DFT results

Q: What does PBEsol give for a free-standing 2D crystal of GeSb2Te4 (-1% uniaxial strain in its plane, at right angles to a shortest lattice vector)?
A: The strain energy per atom is 0.694 meV/atom and the uniaxial stress (tension positive) is -0.896 N/m.

Task: estimate the PET-OMat-S (machine-learned potential) result for MnO2 (#102) (-0.5% uniaxial strain along [110]).
Answer: strain energy per atom 0.249 meV/atom and stress along the uniaxial loading direction (positive for tension) -1.743 GPa

Q: What does MACE-MPA-0 (machine-learned potential) give for Zr4PtZn (C2/m) (-1% biaxial strain in the (001) plane)?
A: The strain energy per atom is 2.373 meV/atom and the half-trace of the in-plane stress tensor (compression negative) is -1.881 GPa.

Task: estimate the PET-OMat-S (machine-learned potential) result for ordered CdS0.5Se0.5 (#24) (+2% biaxial strain in the (001) plane).
Answer: strain energy per atom 2.982 meV/atom and half-trace of the in-plane stress tensor (compression negative) 0.862 GPa

Q: What does PET-OMat-S (machine-learned potential) give for a sheet of Bi2Se2Te (+1.5% biaxial strain in its plane)?
A: The strain energy per atom is 2.713 meV/atom and the average in-plane stress (tensile positive) is 0.868 N/m.

Task: estimate the PBEsol result for Cs2Cu2TiSe4 (P42/mcm) (-3% biaxial strain in the (001) plane, other dimensions held).
Answer: strain energy per atom 14.04 meV/atom and half-trace of the in-plane stress tensor (compression negative) -2.869 GPa

Q: What does PET-OMat-S (machine-learned potential) give for a free-standing 2D crystal of Sb2SeTe2 (+0.5% biaxial strain in its plane)?
A: The strain energy per atom is 0.340 meV/atom and the average in-plane stress (tensile positive) is 0.341 N/m.

Task: estimate the PBE result for ordered CdS0.2Se0.4Te0.4 (#160) (+0.5% uniaxial strain along [0001]).
Answer: strain energy per atom 0.094 meV/atom and stress along the uniaxial loading direction (positive for tension) 0.267 GPa

Task: estimate the PBEsol result for Zn2SnO4 (#55) (+1% biaxial strain in the (001) plane, other dimensions held).
Answer: strain energy per atom 2.582 meV/atom and half-trace of the in-plane stress tensor (compression negative) 3.495 GPa

Q: What does SevenNet-l3i5 (machine-learned potential) give for SnGe4Si (Imm2) (+1% biaxial strain in the (001) plane)?
A: The strain energy per atom is 1.409 meV/atom and the half-trace of the in-plane stress tensor (compression negative) is 0.901 GPa.

Task: estimate the PET-OMat-S (machine-learned potential) result for LaYGa2O6 (#155) (+2% uniaxial strain along [0001]).
Answer: strain energy per atom 3.210 meV/atom and stress along the uniaxial loading direction (positive for tension) 4.323 GPa

Task: estimate the LAK result for Sn2PbSi (#25) (+0.75% biaxial strain in the (001) plane).
Answer: strain energy per atom 0.809 meV/atom and half-trace of the in-plane stress tensor (compression negative) 0.498 GPa

Q: What does rigid-ion Morse (force field) give for ZrSi2O6 (#21) (+3% biaxial strain in the (001) plane)?
A: The strain energy per atom is 8.141 meV/atom and the half-trace of the in-plane stress tensor (compression negative) is 2.455 GPa.

Task: estimate the PET-OMat-S (machine-learned potential) result for Sc2InAlN4 (R-3m) (+2% uniaxial strain along [0001], other dimensions held).
Answer: strain energy per atom 5.577 meV/atom and stress along the uniaxial loading direction (positive for tension) 7.853 GPa

Q: What does Stillinger-Weber (force field) give for a free-standing 2D crystal of ordered W0.5Mo0.5Se0.75S0.25Te (+0.5% biaxial strain in its plane)?
A: The strain energy per atom is 0.622 meV/atom and the average in-plane stress (tensile positive) is 0.582 N/m.

Task: estimate the rigid-ion Morse (force field) result for ordered ZrGe0.5Si0.5O4 (#82) (+0.8% uniaxial strain along [100]).
Answer: strain energy per atom 0.768 meV/atom and stress along the uniaxial loading direction (positive for tension) 3.006 GPa